{"compound": "Li3SrTcN3", "space_group": "R-3", "method": "r²SCAN", "electron mass (in the ab plane) [m_e]": 1.5, "electron mass (along c) [m_e]": 3.6}
{"compound": "KNa2Tl3Br6", "space_group": "C2/m", "method": "r2SCAN+rVV10", "energy of formation [eV per atom]": -1.38}
{"compound": "hexagonal Mg3ReH7", "space_group": "P63/mmc", "method": "r²SCAN", "elastic constant (C11) [GPa]": 124, "elastic constant (C12) [GPa]": 26.6, "elastic constant (C13) [GPa]": 32.6, "elastic constant (C33) [GPa]": 191, "elastic constant (C44) [GPa]": 44.3}
{"compound": "tetragonal HfP2S8", "space_group": "P-4n2", "method": "r2SCAN+rVV10", "gap slope with pressure [meV/GPa]": -181, "computed gap slope with log volume [eV]": 2.85, "computed least direct gap slope with log volume [eV]": 2.84, "hydrostatic bulk modulus [GPa]": 15.7}
{"compound": "BaPd(SeO3)2", "space_group": "C2/c", "method": "r²SCAN", "gap slope with pressure [meV/GPa]": -5.3, "computed gap slope with log volume [eV]": 0.19, "computed least direct gap slope with log volume [eV]": 0.09, "hydrostatic bulk modulus [GPa]": 35.4}
{"compound": "rhombohedral La3Y2Se6", "space_group": "R-3m", "method": "r2SCAN+rVV10", "interband ε2 (0.5 eV)": 7.9, "interband ε2 (0.75 eV)": 35, "interband ε2 (1 eV)": 15, "interband ε2 (1.25 eV)": 1.4, "interband ε2 (1.5 eV)": 1.1, "interband ε2 (2 eV)": 2.1}
{"compound": "orthorhombic Y2Cu3Ga", "space_group": "Fmmm", "method": "r²SCAN", "colour CIELAB (L*)": 87, "colour CIELAB (a*)": -4, "colour CIELAB (b*)": 24, "colour CIELAB (C*)": 25}
{"compound": "FrCeSe2", "space_group": "R-3m", "method": "r2SCAN+rVV10 shifted to the HSE06 gap", "onset of direct absorption at 1 per μm [eV]": 3.06, "computed onset above band gap [eV]": 0.16, "onset of direct absorption at 10 per μm [eV]": 4.85, "direct absorption at 589 nm [per μm]": 0.00, "efficiency of an ideal solar cell 0.5 μm thick by direct absorption [%]": 2.9}